Computed values

With DFT (r2SCAN), we obtain for the (100) surface of MgAuZn2 (I-4m2) (8.1 Å film) a surface energy γ of 1.00 J m⁻². With DFT (PBEsol), we obtain for a (100) slab of B19 NbPt (film thickness 6.9 Å) a surface energy γ of 2.45 J m⁻². With DFT (r2SCAN), we obtain for the (100) surface of Ti2Ir (I4/mmm) (6.1 Å film) a surface energy γ of 2.78 J m⁻². With optB88-vdW, we obtain for a (11$\bar{2}$0) slab of Ta$_{2}$NbCN$_{2}$ (P3m1, #156) (film thickness 5.9 Å) (remark: doubtful: it includes the strain energy of another functional's geometry) a surface energy γ of 3.22 J m⁻². With hybrid DFT (HSE06), we obtain for a (010) slab of NiCu$_{5}$Al$_{6}$ (Cmmm, #65) (film thickness 6.2 Å) (remark: doubtful: it includes the strain energy of another functional's geometry) a surface energy γ of 0.92 J m⁻². With vdW-DF2, we obtain for a (110) slab of Ta$_{5}$Mo$_{4}$Ni (P4/mmm, #123) (film thickness 9.0 Å) (remark: doubtful: it includes the strain energy of another functional's geometry) a surface energy γ of 2.20 J m⁻². With HISS, we obtain for a (110) slab of rutile molybdenum(IV) oxide (P4$_{2}$/mnm, #136) (film thickness 3.5 Å) (remark: doubtful: it includes the strain energy of another functional's geometry) a surface energy γ of 1.53 J m⁻². With PET-MAD-S 1.6 (machine-learned potential), we obtain for a (11$\bar{2}$0) slab of SrMgAu$_{2}$Ge$_{2}$ (P$\bar{3}$m1, #164) (film thickness 4.4 Å) a surface energy γ of 0.83 J m⁻². Calculations on a (110) slab of FeIrCo$_{4}$ (Pmmm, #47) (film thickness 6.2 Å) with HSEsol (remark: not the ground state; doubtful: it includes the strain energy of another functional's geometry) yield a surface energy γ of 2.43 J m⁻². Calculations on a (110) slab of Ni$_{2}$AgCuIn$_{8}$ (P422, #89) (film thickness 9.3 Å) with DFT (PBEsol) yield a surface energy γ of 0.74 J m⁻². Calculations on a (010) slab of ordered GaP$_{0.5}$As$_{0.5}$ (P2$_{1}$/m, #11) (film thickness 13.7 Å) with PET-OMAD-S (machine-learned potential) yield a surface energy γ of 0.75 J m⁻². With DFT (PBEsol), we obtain for a (10$\bar{1}$0) slab of NiAs-type niobium(II) sulfide (P6$_{3}$/mmc, #194) (film thickness 14.1 Å) a surface energy γ of 1.10 J m⁻².